Simulation summary

- Cu$_2$MgSiSeS$_3$ (Pmn2$_1$): r2SCAN+rVV10 net magnetization 0.00 μB/atom
- epsilon-InSe (P-6m2): Boltzmann equation in r2SCAN+rVV10 relative coherence contribution to the lattice thermal conductivity at 300 K (BTE, r2SCAN) 0.50 %, lattice thermal conductivity anisotropy ratio κ$_{max}$/κ$_{min}$ at 300 K (BTE, r2SCAN) 7.82, lattice thermal conductivity along the least conductive direction at 300 K (BTE, r2SCAN) 1.47 W/(m K), average relative linewidth ⟨Γ/ω⟩ at 300 K from the r2SCAN phonon Boltzmann equation 0.90 %, average κ$_L$ at 300 K (BTE, r2SCAN) 8.14 W/(m K) [measured: InSe (γ, R3m): thermal conductivity 8.5 W/(m K) (in the basal plane)]
- Dy$_4$SnTe$_3$ (I4/mmm): r2SCAN+rVV10 ratio of the second-largest to the largest principal plasma energy 1, integrated solar absorptance A$_{sol}$ of an optically flat surface 58 %, visible light transmission (VLT) at 10 nm film thickness 44 %, plasmonic figure of merit −ε′/ε″ at 1064 nm 0.59, reflectivity at 1064 nm 51 %, polarization contrast in reflectance at 1064 nm 1 points
- Zn$_3$Al$_2$Te$_6$ (R3): DFT-r2SCAN electronic dielectric constant 7.29, frequency of the softest optical mode at the Brillouin-zone center 45 cm⁻¹, highest optical phonon frequency for q → 0 including the nonanalytic term 322 cm⁻¹